According to r2SCAN+rVV10, CsPmGeBr6 [P312] has an n-type DOS effective mass of 2.5 m_0, a 300 K effective density of conduction-band states N_C of 1e+20 cm⁻³, a splitting between the lowest and second-lowest conduction bands of 0.24 eV, a hole effective mass m_p* of 8.3 m_0, a hole DOS effective mass of 8.7 m_0 and an effective density of states at the valence band edge at 300 K of 6.4e+20 cm⁻³.
According to r2SCAN meta-GGA, tetragonal Ti2Ni2Zn intermetallic [P4/mbm] has an average QTAIM atomic volume of Ti of 10.1 Å³, an average QTAIM atomic volume of Ni of 15.9 Å³ and an average QTAIM atomic volume of Zn of 16.0 Å³.